Computed values

Within RPBE, Cu at the Σ11(332)[1-10] STGB in bcc Mo (solute coverage of 1.07 nm⁻²) (remark: the same calculation in r2SCAN missed its lab check) is found to have a segregation energy from its most stable site in bulk Mo (negative if bound) (most stable site) of -0.89 eV.

O diffusion along the coincidence interface of Mo(110) with Ta-terminated WC-type TaN(0001) (periodic interface cell with 15:14 surface cells, 0.4° between the lattices, TaN strain 1.4% × -0.7%) was studied in r2SCAN (remark: this method missed its lab check; an idealized interface), where its segregation energy from its most stable site in bulk Mo (negative if bound) equals -2.62 eV.